1. Be$_2$Ta$_3$ (space group P4/mbm): DFT-PBEsol ΔH$_f$ -0.2 eV per atom
2. Hg3Ga3S3Te2Se (space group P31m): HSE06+D3(BJ) ΔH$_f$ -0.3 eV per atom
3. RuTiV$_2$ (space group Immm): optB88-vdW ΔH$_f$ -0.4 eV per atom
4. Ca2Au3Ga (space group Cm): DFT-r2SCAN ΔH$_f$ -0.8 eV per atom
5. AgAu5In2 (space group I4/mmm): DFT-PBEsol ΔH$_f$ -0.1 eV per atom
6. MoSc$_2$Zn$_5$ (space group I4mm): PET-OMat-S (machine-learned potential) ΔH$_f$ -0.1 eV per atom
7. CuMoRh (space group Imm2): RPA@r2SCAN (remark: doubtful: it includes the strain energy of another functional's geometry) ΔH$_f$ 0.0 eV per atom
8. N$_4$Sc$_2$W (space group Fddd): DFT (LDA) ΔH$_f$ -1.4 eV per atom
9. MgTaZn2 (space group Fm-3m): TPSS ΔH$_f$ 0.2 eV per atom
10. zinc indium telluride (space group I$\bar{4}$): DFT-PBEsol ΔH$_f$ -0.3 eV per atom
11. CGe$_4$SiSn$_2$ (space group Fmm2): DFT (LDA) ΔH$_f$ 0.3 eV per atom
12. AgMgPtZn (space group F$\bar{4}$3m): DFT-r2SCAN ΔH$_f$ -0.5 eV per atom